At the DFT-HSE06 level, the (010) surface of Cd2HgTe3 (Imm2, #44) (13.8 Å slab) shows an ionization energy of 5.50 eV.
At the DFT-PBEsol level, the (001) surface of PdSnS (P213) (6.1 Å film) shows an ionization energy of 4.60 eV.
According to DFT-PBEsol, the (110) surface of YLuS3 (Cmcm, #63) (10.7 Å slab) has an ionization energy of 5.27 eV.
At the DFT-r2SCAN level, the (010) surface of GaAl2P2Sb (Cm, #8) (10.0 Å slab) shows an ionization energy of 5.52 eV.
At the r2SCAN+rVV10 level, a nanosheet of SnGeO3 (R-3, #148) (2 layers thick) shows an ionization energy of 5.35 eV.
At the HSE06+D3 level, a nanosheet of Ga2TeS (C2/m, #12) (layer count 1) shows an ionization energy of 6.03 eV.
According to HSEsol, the (110) surface of InAsO4 (I41/amd) (9.7 Å film) has an ionization energy of 9.09 eV.
At the sX-LDA level, the (11-20) surface of NaCd4P3 (R-3m, #166) (8.6 Å slab) shows an ionization energy of 4.94 eV.
At the optB86b-vdW level, a nanosheet of Hf2TiSe6 (P-31m, #162) (layer count 1) shows an ionization energy of 5.48 eV.
At the DFT-PBEsol level, the (101) surface of Rb2NiBr4Cl2 (I4/mmm, #139) (11.6 Å slab) shows an ionization energy of 5.75 eV.
According to optPBE-vdW, the (100) surface of MgLa2SiO6 (I4/m, #87) (10.7 Å slab) has an ionization energy of 6.19 eV.
At the DFT-PBEsol level, the (100) surface of PbCd4Te5 (Imm2, #44) (4.6 Å slab) shows an ionization energy of 5.49 eV.
At the DFT-r2SCAN level, the (110) surface of rock-salt GaN (Fm-3m, #225) (13.4 Å slab) shows an ionization energy of 4.91 eV. Experimentally, GaN (P63mc) has an ionisation energy of 7.5 eV (p-type; sum of electron affinity and band gap).
At the r2SCAN+D3(BJ) level, a nanosheet of Hf3ZrTiSe10 (Cm, #8) (2 layers thick) shows an ionization energy of 5.77 eV.
At the SG4 level, the (11-20) surface of BaCeN2 (P63/mmc, #194) (9.1 Å slab) shows an ionization energy of 1.55 eV.
According to DFT-HSE06, the (010) surface of orthorhombic BeSiN2 (Pna21, #33) (11.5 Å slab) has an ionization energy of 7.17 eV.
At the DFT-r2SCAN level, the (110) surface of Tl2RuCl2Br4 (C2/m, #12) (22.6 Å slab) shows an ionization energy of 6.08 eV.
According to DFT (LDA), a nanosheet of Hf5S5Se3Te2 (Cm, #8) (layer count 1) (remark: doubtful) has an ionization energy of 5.18 eV.
At the DFT-r2SCAN level, the (11-20) surface of Ga4AlPSb4 (R3m) (4.2 Å film) shows an ionization energy of 5.25 eV.
According to PBEsol+D3, the (100) surface of TlSe-type KInS2 (I4/mcm) (15.4 Å film) has an ionization energy of 6.06 eV.
According to DFT-r2SCAN, the (10-10) surface of LiInSe2 (R-3m, #166) (6.7 Å slab) has an ionization energy of 6.02 eV.
At the DFT-HSE06 level, a nanosheet of GeO (Pca21, #29) (layer count 1) shows an ionization energy of 6.51 eV.
At the HSE06@PBE level, the (001) surface of Y2HfO5 (Cmcm, #63) (5.4 Å slab) shows an ionization energy of 5.19 eV.
At the vdW-DF-cx level, the (001) surface of K2TeBr4I2 (C2/m, #12) (19.3 Å slab) shows an ionization energy of 5.93 eV.
According to LAK, the (100) surface of Cs2N3Br (P4/mbm, #127) (12.5 Å slab) has an ionization energy of 5.22 eV.
According to DFT-PBEsol, the (10-10) surface of PbAl2ZrO6 (P-3m1) (6.0 Å film) has an ionization energy of 5.21 eV.
At the SCAN level, a sheet of MgSb2F8 (C2/m) (2 layers) shows an ionization energy of 7.07 eV.
According to DFT-HSE06, the (100) surface of InAl2Sb3 (C2, #5) (20.0 Å slab) has an ionization energy of 5.08 eV.
According to HISS+SOC, the (001) surface of MgGaAs (C2) (22.5 Å film) has an ionization energy of 3.71 eV.
At the DFT-r2SCAN level, the (010) surface of Si3Ge2Sn (Cm, #8) (4.0 Å film with H-terminated surfaces) shows an ionization energy of 5.11 eV.
According to DFT-r2SCAN, the (110) surface of PbSn2S2Se (Cmc21) (17.0 Å film) (remark: doubtful: the cells may differ in a second way, such as a distortion that only some of them made, so their differences needn't come from the stated change) has an ionization energy of 4.76 eV.
According to DFT (LDA), a nanosheet of WMoSeTe3 (Pmn21, #31) (layer count 1) (remark: doubtful) has an ionization energy of 5.30 eV.